Computed values

According to GGA-PBEsol, a Sb atom occupying a Se lattice site (3-fold site) in a sheet of bismuth triselenide (4.76% Sb) has a height between the outermost atoms of 7.374 Å, a mean distance from the doped site to its 3 nearest neighbours of 3.001 Å and a change in area per atom of 0.130 %.
According to GGA-PBEsol, a Co atom occupying a Li lattice site in cubic barium lithium fluoride in Pm-3m (1 in 8) has a net spin moment of the cell of 2 μB and a largest spin moment on one atom of 1.905 μB.